DFT results

Calculations on vanadium substituting for Nb in trigonal NbLiO3 with HSE06 yield a distance between V and its nearest neighbor O in the -3 charge state of 2.07 Å and a V displacement from the ideal lattice site, charge state -3 of 0.17 Å.

With r2SCAN+rVV10 + harmonic transition-state theory on rescaled rev-vdW-DF2 geometries and vibrations, we obtain for migration of the H atom deeper into Ru at its (10-11) surface (the most weakly bound atom of an adsorbed layer of 10.6 H atoms/nm² (7 per cell), with the others left on the surface, from its most stable site on the surface to that up to 2.15 Å deep, no tunneling) (remark: not checked against measurements; the saddle leads to a state with another adatom moved) a log10 k (k in s⁻¹) at 200 °C of -1.9, a log10 k (k in s⁻¹) at 300 °C of 0.7 and a log10 k (k in s⁻¹) at 400 °C of 2.6.

With r2SCAN ΔSCF, we obtain for an O atom (bonded to 1 Hf at 2.09 Å and 3 Ti at 2.12 to 2.19 Å; 1.3 Å outside the electrode's outer plane) in a stack of amorphous HfO2 sandwiched between TiN(111) electrodes with 5.2 additional O atoms/nm² (remark: atoms' shifts narrowly missed their lab check; one small model of the interface; the stack has a lower, rebuilt form; the oxide's binding energies are probably too high) a Fermi-level-referenced O 1s binding energy (calibrated with one measured line) of 531.34 eV.

With r2SCAN+rVV10, we obtain for a neutral Sb atom on N's site in AlN(000-1) covered with H (H on three top atoms in four, 1.00 nm² cell) (remark: includes a rearrangement of the surface; its k-points omit Γ, so the gap may be too wide) a highest occupied level of the slab (with Sb in the third atomic layer, relative to vacuum) of -3.27 eV, a lowest unoccupied level of the slab (with Sb in the third atomic layer, relative to vacuum) of -0.87 eV, a highest occupied level of the slab (with Sb in the fifth atomic layer, relative to vacuum) of -2.66 eV and a lowest unoccupied level of the slab (with Sb in the fifth atomic layer, relative to vacuum) of -0.66 eV.